Computed values

SOGGA11 gives a C_N center (site 4 of 4) in orthorhombic N3 Ti5 V1 (space group Cmmm) (1 in every 12 substituted) a substitutional energy of 1.49 eV. PBEsol+D3(BJ) predicts that a N_O center (site 5 of 5) in triclinic Li4 O5 Te1 (space group P-1) (1 in every 20 substituted) (remark: doubtful: it includes the strain energy of another functional's geometry) has a substitutional energy of 5.19 eV. rev-vdW-DF2 gives an As_Te center (site 3 of 3) in monoclinic Hf2 Nb2 S5 Te3 (space group Pm) (1 in every 6 substituted) a substitutional energy of 0.38 eV. PBEsol predicts that Ge substituting for V in AlVO4 (space group C2/m) (1 in 6) has a substitutional energy of 4.74 eV.